Y6ScAlN8 [C2/m] (+1% biaxial strain in the (001) plane) was studied in mBJ, where its calculated band gap equals 1.2 eV.

trigonal GeSi₁₁ [P3m1, #156] (at the lattice parameters of SnSi₁₁) was studied in DFT-PBEsol, where its calculated band gap equals 0.5 eV.